According to r²SCAN, Au$_2$InGa (P2$_1$/m) has a real part of the dielectric function at 633 nm of -28 and an ε″(633 nm) of 25. At the HSE level, HgCdNiF6 (P-31c) shows a computed smallest valence-to-conduction band separation at the same k-point of 3.51 eV and a computed E$_g$^SOC of 3.44 eV. At the r²SCAN level, CaGaSn (P3m1) shows a computed band gap E$_g$ of 0.00 eV. At the r²SCAN level, La8Co3Zn2 (P2/m) shows a net magnetization of 0.00 Bohr magnetons per atom. At the r²SCAN level, LiSb$_3$O$_8$ (P2$_1$/c) shows an energy offset between the first and second valence bands of 0.18 eV. At the r²SCAN level, WPd$_6$Ga (P4/mmm) shows an average W Bader charge of 1.13 e, an average Pd Bader charge of -0.29 e and an average Ga Bader charge of 0.61 e. According to r²SCAN, TiNb2Ga (P4/mmm) has a real part of the dielectric function at 633 nm of 0.27 and an ε″(633 nm) of 32. At the r²SCAN+rVV10 level, Na$_4$PmTm$_3$Te$_8$ (R$\bar{3}$m) shows a CBM effective mass of 0.49 m_0. According to r²SCAN, Ti5FeIr4 (P4/mmm) has an ω$_p$ of 4.15 eV, a root mean square (RMS) electron velocity on the Fermi surface of 3.52 ×10⁵ m/s, a ρ$_0$ × λ of 11.3 ×10⁻¹⁶ Ω m², an ω$_p$,min of 4.06 eV, a largest principal value of ω$_p$ of 4.19 eV and a figure of merit ρλ along the optimal transport axis of 10.9 ×10⁻¹⁶ Ω m². At the r²SCAN+rVV10 level, NaLiCdBr4 (Imma) shows a CBM effective mass of 0.37 m_0. According to r²SCAN+rVV10 shifted to the HSE06 gap, Na4Se8UY3 (R-3m, #166) has a computed excess of the optical onset over the energy gap of 0.02 eV, a direct absorption edge (α = 10 μm⁻¹) of 3.97 eV, a 589 nm absorption coefficient due to k-conserving transitions of 4.0 per μm and a maximum theoretical PV efficiency for a 0.5-micrometer-thick absorber (direct absorption only) of 30.3 %. At the r²SCAN level, La$_3$Zn$_2$Si$_3$ (Cmcm) shows an imaginary part of the dielectric constant due to interband transitions at 0.5 eV of 55, an imaginary part of the dielectric constant due to interband transitions at 0.75 eV of 31, an imaginary part of the dielectric constant due to interband transitions at 1 eV of 23, an imaginary part of the dielectric constant due to interband transitions at 1.25 eV of 20, an imaginary part of the dielectric constant due to interband transitions at 1.5 eV of 19 and an imaginary part of the dielectric constant due to interband transitions at 2 eV of 16.